DFT results

VWHfC$_2$ (R3m) by PET-OMat-S (machine-learned potential) -> incompressibility 233 GPa
GeBi$_3$SbTe$_7$ (P3m1), -3% biaxial strain in the (0001) plane by rev-vdW-DF2 -> lattice parameter a 4.236 Å, c-axis lattice parameter 24.65 Å, volumetric mass density 7.430 g/cm³, average distance from each atom to its closest neighbor 3.039 Å, minimum distance from Ge to its nearest neighbors 2.973 Å, longest Ge bond length in the first coordination shell 2.980 Å